First-principles data

Li2SiO3 (Cmc21) | DFT (r2SCAN) | max. phonon frequency 1147 cm-1 | frequency of the highest longitudinal optical (LO) mode at the Γ point 1147 cm-1 | mean vibrational frequency 488 cm-1 | Debye temperature from the first moment of the phonon density of states 937 K | largest frequency gap in the phonon band structure 87 cm-1 | E_ZPE 90.8 meV per atom
BaGa4Sb2O12 (I4/m, tetragonal), for T = 600 K | DFT (r2SCAN) | median free path ℓ of the phonons that carry heat 18 nm | median speed of heat-carrying phonons 3.1 km/s | median heat-carrier lifetime 7.7 ps
Sc4GeSe3 (I4/mmm, tetragonal) | DFT (r2SCAN) | room-temperature resistivity 24.0 μΩ·cm
ZnBeTe2 (Pna2_1, orthorhombic) | r2SCAN+rVV10 and r2SCAN | elastic tensor component C44 26.8 GPa | elastic tensor component C55 26.5 GPa | elastic tensor component C66 32.8 GPa